With r2SCAN+rVV10 shifted to the HSE06 gap, we obtain for Tl2GeI2Cl2 in I4/mmm a long-wavelength limit of the optical refractive index n∞ of 2.52, a high-frequency dielectric constant ε∞ of 6.36, a 589 nm refractive index of 2.90, a birefringence Δn at long wavelengths of 0.105, a Δn at 589 nm of 0.039 and a direct absorption edge (α = 1 μm⁻¹) of 1.94 eV.